crystal & case & theory & remark & height-matched single-line IR intensity gained per simulation cell [km/mol] \\
\hline
hydroxylated α-cristobalite SiO$_2$(101) (single silanols, 4.9 OH/nm²) & gain peak (mostly the O-H stretch of weakly hydrogen-bonded OH bonded to Si; the higher in wavenumber of 2 such) in the infrared difference spectrum (after less before, reacting groups only, field normal to the surface, 20 cm-1 line width) of the step Zn-O-H* + HfCl4 → Zn-O-HfCl3* + HCl (earlier: ZnMe2 binds at O-H and loses Me as CH4, then H2O replaces the grafted group's Me with OH, releasing CH4), 1.6 nm² cell & r2SCAN+rVV10 & not checked against measurements; the product may have lower forms & 1.5 \\